DFT results

We ran r²SCAN+D3(BJ) on HfZr3C2Si2 (space group Pm) (remark: doubtful: it includes the strain energy of another functional's geometry) and found that its mixing enthalpy with respect to Pmc21 Zr$_{2}$CSi and Pmc21 Hf$_{2}$CSi is -0.212 meV per atom.
We ran GGA-PBE on monoclinic Hf$_{3}$ZrC$_{2}$Si$_{2}$ (space group Pm, monoclinic) (remark: doubtful: it includes the strain energy of another functional's geometry) and found that its mixing enthalpy with respect to Pmc21 Zr$_{2}$CSi and Pmc21 Hf$_{2}$CSi is -7.773 meV per atom.